DFT results

reaction SiH3Cl* → SiH3* + Cl* on Si-terminated CoSi2(111) precovered with 0.7 iPr-dad per nm², 1.49 nm² cell, iPr-dad: 1,4-diisopropyl-1,4-diazabutadiene
functional: RPBE//rev-vdW-DF2
remark: not checked against measurements
reaction energy at infinite separation of the adsorbed species: -0.63 eV

dissociation of adsorbed CH3I into CH3* and I* on Al-terminated Ni2Al3(10-11)
functional: r²SCAN+rVV10//rev-vdW-DF2
remark: not checked against measurements
reaction energy at infinite separation of the adsorbed species: -2.63 eV

reaction Hf(CH3)2Cp2* → Hf(CH3)Cp2* + CH3* on Hf/N-terminated HfN(100)
functional: RPBE//rev-vdW-DF2
remark: this method puts whole depositions too far uphill; an adsorbed state has a lower form, perhaps behind a barrier
reaction energy at infinite separation of the adsorbed species: 0.09 eV

α-cristobalite SiO2(101) with 4.9 F per nm², etch step (*O)2SiF2 + ClF3(g) → (*O)SiF3 + *OClF2 (ClF3 breaking the Si-O back bond; once the site has reacted with 1 HF), 1.63 nm² cell
functional: r²SCAN+rVV10
remark: not checked against measurements
relative energy of the product at the best site found (separated reactants as zero): -0.81 eV

formation of SiH3SiH2SiH2* and H* from Si3H8* on the Co/Si-terminated CoSi(100) slab with CH2CHCH2 preadsorbed at a surface density of 3.4 nm⁻², 1.17 nm² of surface per periodic cell
functional: r²SCAN+rVV10//rev-vdW-DF2
remark: not checked against measurements; the layer rearranges into a higher form than its reference, and a lower one may exist; it may split as it lands; the slab's lower magnetic state isn't used
reaction energy at infinite separation of the adsorbed species: -0.07 eV

the reaction CH3CH2OH* → CH2CH2OH* + H* on Ru(0001) precovered with 1.3 dmbd per nm², 1.59 nm² cell, dmbd: 2,3-dimethylbutadiene
functional: rev-vdW-DF2
remark: not checked against measurements
reaction energy at infinite separation of the adsorbed species: -0.12 eV

non-crystalline SiOₓ of composition x = 1.75 (Si40O70 cell), reaction Si-Si + HBr → Si-Br + H-Si of one molecule with one Si-Si bond, local geometry of one site picked for a low-lying saddle point: 2.37 Å bond from the attacked Si (bound to 3 O, 1 Si) to the leaving Si (bound to 3 O, 1 Si, angles to the bond 107°, 110° and 112°)
functional: r²SCAN on r²SCAN+rVV10 geometries
remark: the same calculation in r2SCAN+rVV10 missed its lab check on reaction energies; the glass is a bond-switching model
overall reaction energy from the free gas molecule and guest-free glass to the product (negative if downhill): -0.60 eV

the reaction AlH2F* → AlH2* + F* on Al-terminated D023-ZrAl3(110)
functional: r²SCAN+rVV10//rev-vdW-DF2
remark: this method puts whole depositions too far uphill
reaction energy at infinite separation of the adsorbed species: 0.26 eV

otherwise clean GaAs(110) surface, reaction SH* → S* + H* (decomposition of an adsorbed fragment; the group's H moves to a surface As atom that is bonded to its site) at two bonded surface atoms (Ga-SH and As-H), cell cross-section 1.35 nm² parallel to the surface
functional: RPBE//r²SCAN+rVV10
remark: not checked against measurements
reaction energy ΔE: 1.20 eV
reaction energy to the product, at the best site found: 0.76 eV

the reaction BH2OC(CH3)(CHC(CH3)(O))* → acac* + BH2* on Rh(100), acac: acetylacetonate
functional: RPBE//rev-vdW-DF2
remark: not checked against measurements; a lower, chelated state may have been missed
reaction energy at infinite separation of the adsorbed species: -0.49 eV

GeSe glass, reaction Ge-Se + NH3 → Ge-NH2 + H-Se of one molecule with one Ge-Se bond, single typical bond, r = 2.4 Å, nearest neighbors 2 Se + 2 Ge for the attacked Ge and 2 Ge for the leaving Se, θ(Ge–Se–Ge) = 96°
functional: PBE0-D3(BJ) on r²SCAN+rVV10 geometries
remark: the same calculation in r2SCAN+rVV10 missed its lab check on reaction energies; a learned potential made the glass; other bonds change too; the attacked bond doesn't fully break
overall reaction energy from the free gas molecule and guest-free glass to the product (negative if downhill): 1.39 eV

the reaction SiF* → F* + Si* on Si-terminated ZrSi2(021) (axes c < a < b)
functional: r²SCAN+rVV10//rev-vdW-DF2
remark: not checked against measurements
reaction energy at infinite separation of the adsorbed species: 0.00 eV